First-principles data

Calculations on H_i in the interfacial region of HfSiO4 on Si(001) (HfSiO4 on the top face of Si(001), in the amorphous HfSiO4 0.2 Å from interface 1, 1-fold Si-coordinated at charge +1, 1-fold at charge -1) with DFT-r2SCAN (remark: one site in one model; one charge is only metastable; not converged with the cell's size; its depth differs with its charge; the same calculation in HSE06 missed its lab check) yield a (+1/-1) charge transition level above the Si VBM of 0.96 eV. With HISS, we obtain for V_Si near the Si2N2O/Si(001) interface (d = 3.5 Å into Si from interface 1, 4 bonded Si neighbours) (remark: one site in one model; a broken-symmetry spin state; the same calculation in HSE06 missed its lab check) a (+1/0) charge transition level above the Si VBM of 0.14 eV. With DFT-r2SCAN, we obtain for V_N with OH added near the Si3N4/Si(001) interface (d_int = 0.1 Å (in Si, from interface #1)) (remark: one site in one model; one charge is only metastable; the passivant doesn't stay bonded at the defect; the same calculation in HSE06 missed its lab check) a (+2/0) charge transition level above the Si VBM of -0.44 eV, a (+1/0) charge transition level above the Si VBM of -0.92 eV, a (0/-1) charge transition level above the Si VBM of 2.21 eV, a (0/-2) charge transition level above the Si VBM of 1.70 eV and a (-1/-2) charge transition level above the Si VBM of 1.20 eV. Calculations on a silicon dangling bond with three silicon neighbors after sulfur addition, close to the interface of HfO2 with Si(001) (depth 0.6 Å in the Si, upper (001) face against HfO2, interface 1) with DFT-r2SCAN (remark: one site in one model; one charge is only metastable; a lower structure may be missing; the passivant also bonds to other atoms; the defect moves or rebonds away from this site; a nearby site is lower; a lower state of another sort isn't counted; its depth differs with its charge; the same calculation in HSE06 missed its lab check) yield a (0/-1) charge transition level above the Si VBM of 0.98 eV. Calculations on N on Si's site with added H near the interface of nitrided SiO2 on Si(001) (d_int = 2.6 Å (in Si, from interface #1)) with DFT-r2SCAN (remark: one site in one model; one charge is only metastable; includes a wider rearrangement of the stack; the same calculation in HSE06 missed its lab check) yield a (-1/-2) charge transition level above the Si VBM of 1.14 eV. With DFT-HSE06, we obtain for a V_O–H complex near the Si(001)/Si4O5N2 interface (in the amorphous Si4O5N2, 4.7 Å away from interface 1) (remark: one site in one model; one charge is only metastable; the passivant doesn't stay bonded at the defect; the defect moves or rebonds away from this site; its rebonding leaves an atom further out short of a bond; its depth differs with its charge; this method missed its lab check) a (+3/+2) charge transition level above the Si VBM of -0.71 eV, a (+3/+1) charge transition level above the Si VBM of -1.01 eV and a (+2/+1) charge transition level above the Si VBM of -1.30 eV. Calculations on interstitial O near the interfaces of ZrO2 on an interfacial SiO2 layer on Si(001) (SiO2 on the top face of Si(001), in the amorphous SiO2 0.9 Å from interface 1, 2-fold Si-coordinated at charge +1, 2-fold at charge -2) with HISS (remark: one site in one model; a metastable level in HSE06; its rebonding leaves an atom further out short of a bond; the defect moves or rebonds away from this site; not converged with the cell's size; the same calculation in HSE06 missed its lab check) yield a (+1/0) charge transition level above the Si VBM of 0.26 eV and a (0/-1) charge transition level above the Si VBM of 0.89 eV. Calculations on interstitial H near the interface of Al2O3 on Si(001) (6.3 Å into the amorphous Al2O3 from interface 1, the upper (001) face of Si against Al2O3, bonded to 1 O at charge +1, bonded to 2 Al at charge -1) with HISS (remark: one site in one model; includes a wider rearrangement of the stack; not converged with the cell's size; its depth differs with its charge; the same calculation in HSE06 missed its lab check) yield a (+1/-1) charge transition level above the Si VBM of 1.41 eV.